Simulation summary

Mg2HgZnS4 (P3m1) / PET-MAD-S 1.6+D3(BJ) (machine-learned potential) / formation energy: -1.17 eV per atom
Sb4S3SeTe2 (Cm), Bi-for-Sb substitution (next to 6 Te), 1 in every 12 substituted / r2SCAN0 / calculated widest gap near the Fermi level: 1.030 eV / calculated gap between filled and empty levels: 1.030 eV
NbMo3S2Se6 (P-6m2), Te substituting for Se (site 3 of 3), 1 in 18 / r2SCAN+D3(BJ) / lattice constant a: 3.313 Å / lattice constant c: 25.77 Å / mean distance from the doped site to its 3 nearest neighbours: 2.698 Å / change in volume per atom: 1.113 %
CrB-type ZrSi, Pb-for-Si substitution, 1 in every 12 substituted / LDA / density of states within about 0.4 eV of the Fermi level: 0.370 states/eV per atom